DFT results

the reaction CH2C(CH2)NH* → CH2C(CH2)N* + H* on Si-terminated CoSi2(111) was studied in harmonic transition-state theory on optB88-vdW//rev-vdW-DF2 (remark: the same calculation in rev-vdW-DF2 missed its lab check on barriers), where its log10 of the forward rate constant in s⁻¹ (200 °C) equals 3.7, its log10 of the forward rate constant in s⁻¹ (300 °C) equals 5.3, its log10 of the forward rate constant in s⁻¹ (400 °C) equals 6.4 and its log10 of the backward rate constant in s⁻¹ (300 °C, per site at unit coverages) equals 5.6.
loss of a C atom from CCHCHCCHC(C)O* to the Rh(211) surface, leaving CCHCHCCHCO* + C* was studied in harmonic transition-state theory on r2SCAN+rVV10//rev-vdW-DF2 (remark: the same calculation in rev-vdW-DF2 missed its lab check on barriers; the slab's lower magnetic state isn't used), where its log10 of the forward rate constant in s⁻¹ (200 °C) equals 6.5, its log10 of the forward rate constant in s⁻¹ (300 °C) equals 7.7, its log10 of the forward rate constant in s⁻¹ (400 °C) equals 8.6 and its log10 of the backward rate constant in s⁻¹ (300 °C, per site at unit coverages) equals -0.5.
Al–F bond cleavage in adsorbed AlF on Mo(111), leaving Al* and F* was studied in harmonic transition-state theory on r2SCAN+rVV10//rev-vdW-DF2 (remark: the same calculation in rev-vdW-DF2 missed its lab check on barriers), where its log10 of the forward rate constant in s⁻¹ (200 °C) equals 7.9, its log10 of the forward rate constant in s⁻¹ (300 °C) equals 8.7, its log10 of the forward rate constant in s⁻¹ (400 °C) equals 9.3, its log10 of the backward rate constant in s⁻¹ (300 °C, per site at unit coverages) equals 10.3 and its log10 of the reaction probability per collision from the gas (300 °C) equals 0.0.
Within harmonic transition-state theory on r2SCAN+rVV10//rev-vdW-DF2, the reaction AlH2(hfac)* → AlH2* + hfac* on Al-terminated θ-CuAl2(001) (hfac: hexafluoroacetylacetonate) (remark: the same calculation in rev-vdW-DF2 missed its lab check on barriers; DFT didn't follow the whole path) is found to have a log10 of the forward rate constant in s⁻¹ (200 °C) of 3.6, a log10 of the forward rate constant in s⁻¹ (300 °C) of 5.2, a log10 of the forward rate constant in s⁻¹ (400 °C) of 6.4 and a log10 of the reaction probability per collision from the gas (300 °C) of 0.0.
Within harmonic transition-state theory on optB88-vdW//rev-vdW-DF2, the reaction CH2OH* → CHOH* + H* on W(110) (remark: the same calculation in rev-vdW-DF2 missed its lab check on barriers) is found to have a log10 of the forward rate constant in s⁻¹ (200 °C) of 8.4, a log10 of the forward rate constant in s⁻¹ (300 °C) of 9.2, a log10 of the forward rate constant in s⁻¹ (400 °C) of 9.8 and a log10 of the backward rate constant in s⁻¹ (300 °C, per site at unit coverages) of 5.6.
dissociation of adsorbed CH2NH2 into CH2NH* and H* on Si-terminated Mo3Si(110) was studied in harmonic transition-state theory on RPBE//rev-vdW-DF2, where its log10 of the forward rate constant in s⁻¹ (200 °C) equals 0.3, its log10 of the forward rate constant in s⁻¹ (300 °C) equals 2.5, its log10 of the forward rate constant in s⁻¹ (400 °C) equals 4.0 and its log10 of the backward rate constant in s⁻¹ (300 °C, per site at unit coverages) equals 6.6.
the reaction Ru(acac)3* → Ru(CH3C(O)CHC(CH2)O)(acac)2* + H* on Ru(0001) precovered with 5.0 H per nm² (1.59 nm² cell, acac: acetylacetonate) was studied in harmonic transition-state theory on rev-vdW-DF2 (remark: this method missed its lab check on clean surfaces' barriers; the search may have missed a lower arrangement of the layer; may be too fast, as any rise to the separated fragments isn't counted), where its log10 of the forward rate constant in s⁻¹ (200 °C) equals 12.3, its log10 of the forward rate constant in s⁻¹ (300 °C) equals 12.3 and its log10 of the forward rate constant in s⁻¹ (400 °C) equals 12.3.
the reaction Al(CH3)(Cp)* → Al(Cp)* + CH3* on Al/Co-terminated CoAl(110) was studied in harmonic transition-state theory on optB88-vdW//rev-vdW-DF2 (remark: the same calculation in rev-vdW-DF2 missed its lab check on barriers), where its log10 of the forward rate constant in s⁻¹ (200 °C) equals 0.3, its log10 of the forward rate constant in s⁻¹ (300 °C) equals 2.3, its log10 of the forward rate constant in s⁻¹ (400 °C) equals 3.7 and its log10 of the backward rate constant in s⁻¹ (300 °C, per site at unit coverages) equals 3.3.
CF2* dissociation to CF* + F* at the (211) surface of iridium was studied in harmonic transition-state theory on rev-vdW-DF2 (remark: this method missed its lab check on barriers), where its log10 of the forward rate constant in s⁻¹ (200 °C) equals 5.7, its log10 of the forward rate constant in s⁻¹ (300 °C) equals 6.9, its log10 of the forward rate constant in s⁻¹ (400 °C) equals 7.7 and its log10 of the backward rate constant in s⁻¹ (300 °C, per site at unit coverages) equals 1.5.
the surface reaction OH(ads) → H(ads) + O(ads) on Al/Ni-terminated NiAl(110) was studied in harmonic transition-state theory on rev-vdW-DF2 (remark: this method missed its lab check on barriers), where its log10 of the forward rate constant in s⁻¹ (200 °C) equals 4.8, its log10 of the forward rate constant in s⁻¹ (300 °C) equals 6.1, its log10 of the forward rate constant in s⁻¹ (400 °C) equals 7.1 and its log10 of the backward rate constant in s⁻¹ (300 °C, per site at unit coverages) equals 2.7.
Within harmonic transition-state theory on optB88-vdW//rev-vdW-DF2, TiBr4* -> TiBr3* + Br* on γ-TiAl(110) with Al termination (remark: the same calculation in rev-vdW-DF2 missed its lab check on barriers) is found to have a log10 of the forward rate constant in s⁻¹ (200 °C) of 9.1, a log10 of the forward rate constant in s⁻¹ (300 °C) of 9.8, a log10 of the forward rate constant in s⁻¹ (400 °C) of 10.3, a log10 of the backward rate constant in s⁻¹ (300 °C, per site at unit coverages) of 11.3 and a log10 of the reaction probability per collision from the gas (300 °C) of 0.0.
Within harmonic transition-state theory on optB88-vdW//rev-vdW-DF2, the CH2NH2* → CH2* + NH2* step on ruthenium/silicon-terminated CsCl-type RuSi(110) (remark: the same calculation in rev-vdW-DF2 missed its lab check on barriers; the barrier may be too low, as DFT didn't follow the whole path) is found to have a log10 of the forward rate constant in s⁻¹ (200 °C) of 3.0, a log10 of the forward rate constant in s⁻¹ (300 °C) of 4.9, a log10 of the forward rate constant in s⁻¹ (400 °C) of 6.3 and a log10 of the backward rate constant in s⁻¹ (300 °C, per site at unit coverages) of 6.6.
Within harmonic transition-state theory on r2SCAN+rVV10//rev-vdW-DF2, the reaction Al(CH3CH(CH2)CH3)3F* + RuF4* → Al(CH3CH(CH2)CH3)2F* + Ru(CH3CH(CH2)CH3)F4* on Al-terminated RuAl(100) (remark: the same calculation in rev-vdW-DF2 missed its lab check on barriers; the barrier may be too low, as DFT didn't follow the whole path) is found to have a log10 of the forward rate constant in s⁻¹ (200 °C, per site at unit coverages) of 1.0, a log10 of the forward rate constant in s⁻¹ (300 °C, per site at unit coverages) of 3.0, a log10 of the forward rate constant in s⁻¹ (400 °C, per site at unit coverages) of 4.4 and a log10 of the backward rate constant in s⁻¹ (300 °C, per site at unit coverages) of 3.2.
the reaction Ir(cyclo[CCHCHCHCH])(CO)2* → Ir(CO)2* + cyclo[CCHCHCHCH]* on Al/Ir-terminated IrAl(110) was studied in harmonic transition-state theory on RPBE//rev-vdW-DF2, where its log10 of the forward rate constant in s⁻¹ (200 °C) equals 4.3, its log10 of the forward rate constant in s⁻¹ (300 °C) equals 5.9, its log10 of the forward rate constant in s⁻¹ (400 °C) equals 7.0 and its log10 of the backward rate constant in s⁻¹ (300 °C, per site at unit coverages) equals 7.5.
the reaction CH3CH(CH3)NCHCH3* → CH3CH(CH3)NCCH3* + H* on Ni/Si-terminated NiSi(111) was studied in harmonic transition-state theory on rev-vdW-DF2 (remark: this method missed its lab check on barriers), where its log10 of the forward rate constant in s⁻¹ (200 °C) equals 8.5, its log10 of the forward rate constant in s⁻¹ (300 °C) equals 9.4, its log10 of the forward rate constant in s⁻¹ (400 °C) equals 10.0, its log10 of the backward rate constant in s⁻¹ (300 °C, per site at unit coverages) equals 7.1 and its log10 of the reaction probability per collision from the gas (300 °C) equals 0.0.
Within harmonic transition-state theory on RPBE//rev-vdW-DF2, BN(C(CH3)(NCH3))(CH3)* → Me-amd* + B* on Cu(111) (Me-amd: N,N'-dimethylacetamidinate) is found to have a log10 of the forward rate constant in s⁻¹ (200 °C) of -13.1, a log10 of the forward rate constant in s⁻¹ (300 °C) of -8.6, a log10 of the forward rate constant in s⁻¹ (400 °C) of -5.5 and a log10 of the backward rate constant in s⁻¹ (300 °C, per site at unit coverages) of 9.7.
Within harmonic transition-state theory on rev-vdW-DF2, the reaction Si2H6* + I* → SiH3SiH2* + HI* on Si-terminated TaSi2(10-12) precovered with 6.5 I per nm² (in-plane cell area 1.53 nm²) (remark: this method missed its lab check on clean surfaces' barriers; the surface itself rearranges; an adsorbed state may be short-lived; the barrier may be too high, as the path starts above the reactants' lowest state; the layer rearranges into a higher form than its reference, and a lower one may exist; the search may have missed a lower arrangement of the layer; only an estimate, as no saddle converged) is found to have a log10 of the forward rate constant in s⁻¹ (200 °C, per site at unit coverages) of -18.1, a log10 of the forward rate constant in s⁻¹ (300 °C, per site at unit coverages) of -13.2, a log10 of the forward rate constant in s⁻¹ (400 °C, per site at unit coverages) of -9.8 and a log10 of the backward rate constant in s⁻¹ (300 °C, per site at unit coverages) of -6.1.
the reaction C6H6* → cyclo[CCHCHCHCHCH]* + H* on Mo/N-terminated β-Mo2N(001) was studied in harmonic transition-state theory on r2SCAN+rVV10//rev-vdW-DF2 (remark: the same calculation in rev-vdW-DF2 missed its lab check on barriers), where its log10 of the forward rate constant in s⁻¹ (200 °C) equals 0.7, its log10 of the forward rate constant in s⁻¹ (300 °C) equals 2.8, its log10 of the forward rate constant in s⁻¹ (400 °C) equals 4.4, its log10 of the backward rate constant in s⁻¹ (300 °C, per site at unit coverages) equals 6.4 and its log10 of the reaction probability per collision from the gas (300 °C) equals 0.0.
the surface reaction Ti(NH)F(ads) + H(ads) → Ti(NH)(ads) + HF(ads) on N/Ti-terminated TiN(100) was studied in harmonic transition-state theory on rev-vdW-DF2 (remark: this method missed its lab check on barriers; freeing the products takes more than this barrier; a reactant or product has no intact minimum), where its log10 of the forward rate constant in s⁻¹ (200 °C, per site at unit coverages) equals -11.3, its log10 of the forward rate constant in s⁻¹ (300 °C, per site at unit coverages) equals -7.0 and its log10 of the forward rate constant in s⁻¹ (400 °C, per site at unit coverages) equals -3.9.
the decomposition of SiHOH* into SiOH* and H* over the Mo/Si-terminated (110) facet of MoSi2 in its tetragonal phase was studied in harmonic transition-state theory on RPBE//rev-vdW-DF2, where its log10 of the forward rate constant in s⁻¹ (200 °C) equals 6.8, its log10 of the forward rate constant in s⁻¹ (300 °C) equals 8.0, its log10 of the forward rate constant in s⁻¹ (400 °C) equals 8.8 and its log10 of the backward rate constant in s⁻¹ (300 °C, per site at unit coverages) equals 8.2.
Within harmonic transition-state theory on RPBE//rev-vdW-DF2, the reaction Ni(tmeda)Cl2* + SiI3* → Ni(tmeda)Cl* + SiClI3* on Si-terminated NiSi2(111) (tmeda: tetramethylethylenediamine) (remark: the path may rise further; only an estimate, as no saddle converged) is found to have a log10 of the forward rate constant in s⁻¹ (200 °C, per site at unit coverages) of 4.2, a log10 of the forward rate constant in s⁻¹ (300 °C, per site at unit coverages) of 5.5, a log10 of the forward rate constant in s⁻¹ (400 °C, per site at unit coverages) of 6.5 and a log10 of the backward rate constant in s⁻¹ (300 °C, per site at unit coverages) of 3.2.
CH3CH(CH2)NCHCNC(CH2)CH2* → CH3CH(CH2)NCHCNCCH2* + CH2* on Ni-terminated δ-Ni2Si(100) (b < a < c) was studied in harmonic transition-state theory on rev-vdW-DF2 (remark: this method missed its lab check on barriers), where its log10 of the forward rate constant in s⁻¹ (200 °C) equals -1.0, its log10 of the forward rate constant in s⁻¹ (300 °C) equals 1.4, its log10 of the forward rate constant in s⁻¹ (400 °C) equals 3.0 and its log10 of the backward rate constant in s⁻¹ (300 °C, per site at unit coverages) equals 8.5.
SiBrCl2* → SiBrCl* + Cl* on C49 TiSi2(021) (Si-terminated, a < c < b setting) was studied in harmonic transition-state theory on r2SCAN+rVV10//rev-vdW-DF2 (remark: the same calculation in rev-vdW-DF2 missed its lab check on barriers; the saddle has no imaginary mode on a rigid slab; the barrier may be too low, as DFT didn't follow the whole path), where its log10 of the forward rate constant in s⁻¹ (200 °C) equals 6.3, its log10 of the forward rate constant in s⁻¹ (300 °C) equals 7.3, its log10 of the forward rate constant in s⁻¹ (400 °C) equals 8.1 and its log10 of the backward rate constant in s⁻¹ (300 °C, per site at unit coverages) equals 1.4.
the reaction between adsorbed IrCl3 and one hydrogen adatom yielding surface-bound IrCl2 and HCl on the Si-terminated (011) face of IrSi (axes chosen so that b < a < c) was studied in harmonic transition-state theory on optB88-vdW//rev-vdW-DF2 (remark: the same calculation in rev-vdW-DF2 missed its lab check on barriers; a bond is so stretched that an adsorbate may be little more than its pieces; a lower path, on which other bonds change too, may exist), where its log10 of the forward rate constant in s⁻¹ (200 °C, per site at unit coverages) equals 3.0, its log10 of the forward rate constant in s⁻¹ (300 °C, per site at unit coverages) equals 4.9 and its log10 of the forward rate constant in s⁻¹ (400 °C, per site at unit coverages) equals 6.2.
the reaction CoCp(CO)2* + O* → CoCp(CO)* + CO2* on Co(0001) was studied in harmonic transition-state theory on optB88-vdW//rev-vdW-DF2 (remark: the same calculation in rev-vdW-DF2 missed its lab check on barriers; only an estimate, as no saddle converged), where its log10 of the forward rate constant in s⁻¹ (200 °C, per site at unit coverages) equals 3.7, its log10 of the forward rate constant in s⁻¹ (300 °C, per site at unit coverages) equals 5.4, its log10 of the forward rate constant in s⁻¹ (400 °C, per site at unit coverages) equals 6.6 and its log10 of the backward rate constant in s⁻¹ (300 °C, per site at unit coverages) equals 9.8.
the reaction SiH2Cl* → SiHCl* + H* on Si-terminated ZrSi2(021) (axes c < a < b) was studied in harmonic transition-state theory on rev-vdW-DF2 (remark: this method missed its lab check on barriers), where its log10 of the forward rate constant in s⁻¹ (200 °C) equals 8.7, its log10 of the forward rate constant in s⁻¹ (300 °C) equals 9.4, its log10 of the forward rate constant in s⁻¹ (400 °C) equals 9.9 and its log10 of the backward rate constant in s⁻¹ (300 °C, per site at unit coverages) equals 6.6.
the reaction CHCHCHCHCH* → CHCHCCHCH* + H* on Si-terminated PtSi(011) (axes b < a < c) was studied in harmonic transition-state theory on optB88-vdW//rev-vdW-DF2 (remark: the same calculation in rev-vdW-DF2 missed its lab check on barriers), where its log10 of the forward rate constant in s⁻¹ (200 °C) equals 3.9, its log10 of the forward rate constant in s⁻¹ (300 °C) equals 5.4, its log10 of the forward rate constant in s⁻¹ (400 °C) equals 6.5 and its log10 of the backward rate constant in s⁻¹ (300 °C, per site at unit coverages) equals 5.6.
decomposition of adsorbed CH3NH2 to adsorbed CH3 and adsorbed NH2 on Hf/N-terminated HfN(100) was studied in harmonic transition-state theory on r2SCAN+rVV10//rev-vdW-DF2 (remark: the same calculation in rev-vdW-DF2 missed its lab check on barriers; the program warned about an electronic state), where its log10 of the forward rate constant in s⁻¹ (200 °C) equals -0.1, its log10 of the forward rate constant in s⁻¹ (300 °C) equals 2.3, its log10 of the forward rate constant in s⁻¹ (400 °C) equals 4.0, its log10 of the backward rate constant in s⁻¹ (300 °C, per site at unit coverages) equals -11.5 and its log10 of the reaction probability per collision from the gas (300 °C) equals -3.0.
the reaction Ta((CH3)3CN)(N(CH3)2)2(NH2)* → Ta((CH3)3CN)(HN(CH3)2)(N(CH3)2)(NH)* on N-terminated ε-TaN(10-11) was studied in harmonic transition-state theory on r2SCAN+rVV10//rev-vdW-DF2 (remark: the same calculation in rev-vdW-DF2 missed its lab check on barriers), where its log10 of the forward rate constant in s⁻¹ (200 °C) equals 5.6, its log10 of the forward rate constant in s⁻¹ (300 °C) equals 7.1, its log10 of the forward rate constant in s⁻¹ (400 °C) equals 8.2 and its log10 of the backward rate constant in s⁻¹ (300 °C) equals 3.1.
the splitting of surface-bound NbBr into adsorbed niobium and bromine atoms on Si-terminated NbSi2(10-12) was studied in harmonic transition-state theory on r2SCAN+rVV10//rev-vdW-DF2 (remark: the same calculation in rev-vdW-DF2 missed its lab check on barriers), where its log10 of the forward rate constant in s⁻¹ (200 °C) equals 0.8, its log10 of the forward rate constant in s⁻¹ (300 °C) equals 2.8 and its log10 of the forward rate constant in s⁻¹ (400 °C) equals 4.3.
the reaction C2H6* → C2H5* + H* on Co/Si-terminated CoSi(100) was studied in harmonic transition-state theory on optB88-vdW//rev-vdW-DF2 (remark: the same calculation in rev-vdW-DF2 missed its lab check on barriers), where its log10 of the forward rate constant in s⁻¹ (200 °C) equals 5.0, its log10 of the forward rate constant in s⁻¹ (300 °C) equals 6.3, its log10 of the forward rate constant in s⁻¹ (400 °C) equals 7.1, its log10 of the backward rate constant in s⁻¹ (300 °C, per site at unit coverages) equals 8.9 and its log10 of the reaction probability per collision from the gas (300 °C) equals -5.1.
Within harmonic transition-state theory on RPBE//rev-vdW-DF2, the elementary step CH3CH2CH3* → CH3CH2CH2* + H* on the Si-terminated (011) surface of MnP-type RhSi (axes b < a < c) (remark: the reactant is unbound in this method, so this means little) is found to have a log10 of the forward rate constant in s⁻¹ (200 °C) of -1.4, a log10 of the forward rate constant in s⁻¹ (300 °C) of 0.8 and a log10 of the forward rate constant in s⁻¹ (400 °C) of 2.4.